Within r2SCAN, Ca2PdCu3P4 in P-4m2 is found to have an interband ε_2 at 3 eV of 10 and an interband ε_2 at 5 eV of 7.1.
Within r2SCAN, Ru2GeP in P21/c is found to have an interband ε_2 at 3 eV of 19 and an interband ε_2 at 5 eV of 13.
ordered Mn3Ge0.5Si0.5 in #123 was studied in r2SCAN, where its interband ε_2 at 3 eV equals 14 and its interband ε_2 at 5 eV equals 9.5.
ordered BaMg0.5Zn2.5 in #1 was studied in r2SCAN, where its interband ε_2 at 3 eV equals 11 and its interband ε_2 at 5 eV equals 3.2.
Within r2SCAN, LaNi9Si3 in #12 is found to have an interband ε_2 at 0.5 eV of 91, an interband ε_2 at 0.75 eV of 63, an interband ε_2 at 1 eV of 47, an interband ε_2 at 1.25 eV of 34, an interband ε_2 at 1.5 eV of 29 and an interband ε_2 at 2 eV of 21.
LaAu2Ga3 in #12 was studied in r2SCAN, where its interband ε_2 at 3 eV equals 13 and its interband ε_2 at 5 eV equals 6.8.
Within r2SCAN, ZrTi2Pd8 in #12 is found to have an interband ε_2 at 3 eV of 22 and an interband ε_2 at 5 eV of 8.3.
Within r2SCAN+rVV10, NaVTe2 in C2/m is found to have an interband ε_2 at 0.5 eV of 5.0, an interband ε_2 at 0.75 eV of 7.9, an interband ε_2 at 1 eV of 11, an interband ε_2 at 1.25 eV of 4.6, an interband ε_2 at 1.5 eV of 3.4 and an interband ε_2 at 2 eV of 4.4.
CaRh2GaSi in #107 was studied in r2SCAN, where its interband ε_2 at 3 eV equals 12 and its interband ε_2 at 5 eV equals 5.0.
Sc2Ir3Al in #65 was studied in r2SCAN, where its interband ε_2 at 0.5 eV equals 93, its interband ε_2 at 0.75 eV equals 76, its interband ε_2 at 1 eV equals 48, its interband ε_2 at 1.25 eV equals 35, its interband ε_2 at 1.5 eV equals 27 and its interband ε_2 at 2 eV equals 17.
Within r2SCAN, Mo2Rh2Pt in #15 is found to have an interband ε_2 at 3 eV of 32 and an interband ε_2 at 5 eV of 10.
Within r2SCAN, LaCr2P2 in #139 is found to have an interband ε_2 at 3 eV of 11 and an interband ε_2 at 5 eV of 8.9.